crystal, system, method, remark, intrinsic-atomic-orbital (IAO) charge of O (ground state) [e]
Al2O3 on SiO2 (both amorphous), O atom (bonded to 2 Si at 1.62 to 1.63 Å with an angle of 136°; 4.8 Å from the defect's centre; 2.6 Å into the amorphous SiO2 from the interface) at an O vacancy (charge 0; 4.8 Å into the amorphous SiO2 from the interface) in a stack, HSE06, one small model of the interface, -0.91